Computed values

Formula, Space group, Functional, "Proportion of the positive part of the thermal expansion coefficient α at 300 K cancelled by phonons with Grüneisen parameter γ < 0, from the r2SCAN functional [%]"
Sn3GeTe4, R3m, r2SCAN+rVV10, 3